DFT results

CaZr4O8 [R-3m] by vdW-DF (remark: doubtful: it includes the strain energy of another functional's geometry) → ΔE_f -3.22 eV/atom
LaPdGa2 [Cmmm] by PBE → theoretical electronic band gap 0.00 eV
SnSi4Ge5 [Imm2], ε_biax = +1% in the (001) plane by r2SCAN → atomic volume 22.9 Å³/atom
tetragonal KNbO3, uniaxial ε_[110] = -2.25%, ε_⊥ = 0 by HSE06 → theoretical electronic band gap 2.97 eV